When a Ga-site vacancy paired with Al replacing Ga in monoclinic InGaZnO4 (space group P2/m) (Ga and Zn ordered in rows, charge -2, spin 1/2, about Cs symmetry, nucleus: In with 6 O at 2.16 to 2.24 Å, 3.08 Å from the atom with the most spin) is calculated with DD-PBE0 on HSE06 geometries (remark: the isotropic part lacks core polarization), the indium-115 isotropic HFC constant is -14.8 MHz and the ¹¹⁵In dipolar hyperfine coupling T (A∥ = A_iso + 2T) is -0.66 MHz.

We ran DD-PBE0 on HSE06 geometries on interstitial P in zinc-blende InP (space group F-43m) (charge 0, spin 1/2, about Cs symmetry, nucleus: In with 4 P at 2.52 to 2.57 Å, 4.12 Å from the atom with the most spin) (remark: the isotropic part lacks core polarization) and found that its indium-115 isotropic HFC constant is -37.8 MHz and its ¹¹⁵In dipolar hyperfine coupling T (A∥ = A_iso + 2T) is -1.63 MHz.

We ran DD-PBE0 on HSE06 geometries on Co replacing In in bixbyite In2O3 (charge +1, spin 1/2, on the In site with 6 O at a mean 2.18 Å, about S6 symmetry, nucleus: In with 6 O at 2.12 to 2.27 Å, 3.3 Å from the atom with the most spin, mean of 6 alike) (remark: the isotropic part lacks core polarization) and found that its indium-115 isotropic HFC constant is 24.0 MHz and its ¹¹⁵In dipolar hyperfine coupling T (A∥ = A_iso + 2T) is 1.52 MHz.